Calculated properties

With r²SCAN+rVV10, we obtain for monoclinic sodium metathioantimonite an electron band mass of 0.38 m_0. With HSE06 with spin-orbit coupling where it matters, over all directions, we obtain for strontium metagermanate (SrGeO₃) [#221] an electron band mass of 0.21 m_0. Calculations on bismuth trioxide (Bi₂O₃) [#227] with HSE06 with spin-orbit coupling where it matters, over all directions yield an electron band mass of 0.61 m_0. Calculations on LiBaP [#194] with HSE06 with spin-orbit coupling where it matters, over all directions yield an electron band mass of 0.43 m_0.